{"formula": "W2Co6AlCu3", "sg": "#107", "xc": "r2SCAN", "remark": "doubtful: the cells may be in different spin or electronic states, so their differences needn't come from the stated change", "excess enthalpy over a mechanical mixture of P4/mmm WCo3Al2 and P4/mmm WCo3Cu2 [meV per atom]": 17.43}